[PET-OMat-S (machine-learned potential)] Pd2NiTe6 [P-31m], (10-10) surface, 17.9 Å film: surface energy = 0.5 J/m²
[r²SCAN] Rb2CaBr4(110) surface [C2/m, No. 12], 8.2 Å thick: surface energy = 0.2 J/m²
[r²SCAN] Y2ZrAs3(110) surface [I4/mmm, No. 139], 8.4 Å thick: surface energy = 0.7 J/m²
[GGA-PBEsol] RhBi2 [P21/c], (010) surface, 13.6 Å film: surface energy = 0.9 J/m²
[HSE] CsAlSe2(110) surface [Ama2, No. 40], 8.3 Å thick: surface energy = 0.4 J/m²
[r²SCAN+SOC] ScAu2AgGa2(11-20) surface [P-3m1, No. 164], 6.7 Å thick (remark: doubtful: it includes the strain energy of another functional's geometry): surface energy = 1.2 J/m²
[HSE] LaCrS3(001) surface [Pnma, No. 62], 19.4 Å thick: surface energy = 0.8 J/m²
[HSE] HfPtPdCu [I-4m2], (100) surface, 5.9 Å film (remark: doubtful: it includes the strain energy of another functional's geometry): surface energy = 2.1 J/m²
[HSE] Pt7Ag6(10-11) surface [R-3m, No. 166], 13.5 Å thick (remark: doubtful: it includes the strain energy of another functional's geometry): surface energy = 1.3 J/m²
[HSE] LaRuNiAs2(100) surface [P4/nmm, No. 129], 6.4 Å thick (remark: doubtful: it includes the strain energy of another functional's geometry): surface energy = 1.3 J/m²
[PET-OMat-S (machine-learned potential)] FeCoPt4Ni4(110) surface [P4mm, No. 99], 7.5 Å thick: surface energy = 2.1 J/m²
[GGA-PBEsol] TaSn2(0001) surface [P6422, No. 181], 12.3 Å thick: surface energy = 1.4 J/m²